## sapphire (Al2O3), Ca dopant on an Al site next to a Mg dopant on an Al site (Ca_{Al}–Mg_{Al}), charge -1, spin 1/2, about C1 symmetry, nucleus: Ca with 6 O at 2.08 to 2.33 Å, part of the defect, 2.12 Å from the atom with the most spin
r2SCAN on HSE06 geometries results
remark: the isotropic part lacks core polarization
isotropic ⁴³Ca hyperfine coupling a: -12.4 MHz
axial ⁴³Ca hyperfine coupling b (A∥ = a + 2b): -4.53 MHz